First-principles data

Calculations on the Br_C defect in vanadium aluminum carbide MAX phase (space group P63/mmc) (sublattice concentration 1/8) with DFT-PBEsol yield a N(E) within ~0.4 eV of EF of 0.638 states/eV per atom.

Calculations on the Pb_Si defect (site 1 of 2) in 4H-silicon carbide (sublattice concentration 1/36) with DFT (LDA) yield a theoretical width of the largest electronic gap close to EF of 2.167 eV and a theoretical HOMO-LUMO gap of 2.167 eV. As measured, undoped SiC (4H, P63mc) has a band gap of 3.1 eV (298 K).